Compound	Symmetry	Functional	D(E) averaged from about 0.2 eV below to about 0.2 eV above E_F [states/eV per atom]
Zr2S	P63/mmc	WC	0.445